Simulation summary

Q: What does PET-OMat-S (machine-learned potential) give for NiLi6 (space group R-3m)?
A: The incompressibility is 22 GPa.

Task: estimate the LDA result for B1 OSr (remark: doubtful).
Answer: orientationally averaged effective hole mass (harmonic average) 0.814 m_e

Task: estimate the HSE06 result for Nb3O10V (space group P1).
Answer: theoretical energy gap 3.41 eV

Task: estimate the PET-MAD-S 1.6 (machine-learned potential) result for Al4GaP5 (space group I-4) (on the lattice of Al4GaAs5).
Answer: incompressibility 52 GPa